Compound  Space group  Case  Method  Remark  Result  measured
Hg2 Se3 Te2 Zn3  R3m, #160  -  MACE-MPA-0 (machine-learned potential)  -  arithmetic mean of the Voigt and Reuss shear moduli 16.42 GPa; Young's modulus E in the Hill approximation 43.75 GPa; elastic stiffness constant C11 68.26 GPa; elastic stiffness constant C12 31.35 GPa; elastic stiffness constant C13 27.45 GPa; elastic stiffness constant C33 82.45 GPa  -
Co1 Ge3 Ni2 Pd1 Zr2  Amm2, #38  -  DFT-PBEsol  -  cell volume per atom 14.5 Å³ per atom  -
Pt2Pd2Ni5  C2/m  (100) surface, 5.2 Å film  DFT-r2SCAN  doubtful: it includes the strain energy of another functional's geometry  γ_surf 2.20 J m⁻²  -
Ca2AgIn  Pmma  (110) surface, 9.1 Å film  DFT-HSE06  -  electronic DOS in a window of about ±0.2 eV centered on the Fermi energy 0.599 states/eV per atom  -
Ga2Si2O7  P21/c  (010) surface, 14.1 Å film  DFT (LDA)  -  ionization energy 7.95 eV  -
Hf2 S3 Se3 Zr1  P31m, #157  free-standing 2D crystal, N = 2 layers  rev-vdW-DF2  doubtful  ionization energy 5.99 eV  -
Co1 Ni1 Pd1 Pt1  I-4m2, #119  -  PBEsol+DMFT  -  highest long-lived on-site d-electron moment in the paramagnetic (PM) phase 1.696 μB; maximum instantaneous local moment of a d shell 1.943 μB; quasiparticle mass enhancement 4.041  -
Mo3 Se7 Ta1 Te1  P3m1, #156  neutral point defect V(Mo) (site 3 of 3), 36-atom supercell  rVV10  -  electronic DOS in a window of about ±0.4 eV centered on the Fermi energy 0.514 states/eV per atom  -
RhP3  Im-3  neutral Ar interstitial, 32-atom cell, Rh-rich  DFT-r2SCAN  -  E_form 1.24 eV  -
C1 Mo2  Pnnm, #58  neutral point defect V(Mo), 24-atom supercell  DFT-HSE06  doubtful: the average over energy may be far from the value at the Fermi level itself, and can even change the other way  electronic DOS in a window of about ±0.4 eV centered on the Fermi energy 0.449 states/eV per atom  -
K1 Se6 U2  Immm, #71  point defect Ta(U), dopant: Ta, 25%  HISS  -  total spin moment m_s of the cell 6.32 μB; max. atomic spin moment m_s 1.959 μB  -
ZrTiPd2Cu2In2  P-4m2  -  DFT-r2SCAN  -  electronic DOS in a window of about ±0.4 eV centered on the Fermi energy 0.441 states/eV per atom  -
Cs1 La1 S2  R-3m, #166  point defect P(S), 1 out of 14  DFT-HSE06  -  computed largest energy gap near the Fermi level 1.309 eV; computed energy separation between the highest filled and lowest empty states 1.168 eV; total spin moment m_s of the cell 1 μB; max. atomic spin moment m_s 0.318 μB  -
Cd3 Hg1 S5 Zn1(11-20) slab  R3m, #160  6.1-Å-thick slab  DFT-HSE06  -  ionization energy 6.39 eV  -
Ba3 Ni2 O8 Sr1  Amm2, #38  -  DFT-PBEsol  -  average distance d_avg from Sr to the 9 nearest atoms 2.660 angstrom  -
LaPd6Bi  P4/mmm  Au substituting for Pd (next to 4 La and 8 Pd), 1 in 24  vdW-DF3-opt2  doubtful: it includes the strain energy of another functional's geometry  substitution energy E_sub 0.18 eV  -
C14 NbCo2  -  point defect Ta(Nb), 1 out of 12  DFT-PBEsol  -  electronic DOS in a window of about ±0.4 eV centered on the Fermi energy 1.464 states/eV per atom; spin polarisation of the electronic states near the Fermi level -5.17 %; total spin moment m_s of the cell 7.003 μB; max. atomic spin moment m_s 0.445 μB  -
PtAu3  Pmm2  neutral C interstitial, 32-atom cell  r²SCAN+rVV10  -  electronic DOS in a window of about ±0.4 eV centered on the Fermi energy 0.368 states/eV per atom  -
La2VIr4Si3  P-4m2  neutral Ir vacancy (site 2 of 3), 30-atom cell, from the pure elements  r²SCAN+D3(BJ)  doubtful: it includes the strain energy of another functional's geometry  E_form 2.90 eV  -
Ga3AlPSb3  -  (11-20) film, about 8 Å thick (on the ordered crystal's own axes), with Bi for the outermost Sb  HISS  -  computed energy band gap 1.47 eV  -
Ga8P7As  Fmm2  Cd substituting for Ga (site 4 of 4), 1 in 24  r²SCAN+D3(BJ)  doubtful  substitution energy E_sub 1.53 eV  -
Ca2 Cd1 O3(10-10) slab  P-3m1, #164  8.8-Å-thick slab  HSEsol  -  computed min. direct gap 1.821 eV  -
Al1 Ge1 Y1  I4/mmm, #139  point defect Cd(Al), 1 out of 10  DFT-PBEsol  -  electronic DOS in a window of about ±0.4 eV centered on the Fermi energy 0.399 states/eV per atom  -
Au1 Pt1 W1(100) slab  P4/nmm, #129  6.9-Å-thick slab  BLYP  -  electronic DOS in a window of about ±0.2 eV centered on the Fermi energy 0.703 states/eV per atom  -
Mg5Rh4Ga2  P-1  (001) surface, 22.4 Å film  DFT-r2SCAN  -  WF 4.36 eV  -
BC8 Si  -  neutral point defect V(Si), pure-element reservoirs, 32-atom supercell  DFT-r2SCAN  doubtful: it includes the strain energy of another functional's geometry  E_form 2.25 eV  Si (Fd-3m): vacancy formation energy = 3.6 eV (error 0.2 eV)
Ag1 B4 Ni7  Amm2, #38  well-separated dopants  SCAN+rVV10  doubtful: it includes the strain energy of another functional's geometry  pairwise interaction energy ΔE_int (positive = repulsive) -0.263 eV  -
Ca2 In1 Pd4 Sb3  P-4m2, #115  neutral point defect Ca(Pd) (site 2 of 3), pure-element reservoirs, 30-atom supercell  DFT-PBEsol  -  E_form 0.42 eV  -
Zr2Si  I4/mcm  Li substituting for Si, 1 in 8  PET-OMat-S (machine-learned potential)  -  substitution energy E_sub 3.29 eV  -
Ag2 Li1 P1 Se4  I-42m, #121  -  DFT-HSE06  -  cell volume per atom 25.0 Å³ per atom  -
C4 Nb1 Ta4 V3  P3m1, #156  neutral point defect v(Ta) (site 3 of 4), pure-element reservoirs, 48-atom supercell  DFT-r2SCAN  -  E_form 5.15 eV  -
C1 Ge3 Sn1  Cm, #8  -  PET-OMAD-S (machine-learned potential)  -  arithmetic mean of the Voigt and Reuss shear moduli 39.79 GPa; Young's modulus E in the Hill approximation 102.7 GPa; maximum zone-centre phonon frequency ω_max of the modelled cell 593.7 cm^-1; Poisson's ratio (Voigt–Reuss–Hill average) 0.291; Vickers hardness H_V from an empirical formula 6.008 GPa; speed of sound (longitudinal, polycrystalline) 4.776 km s⁻¹  -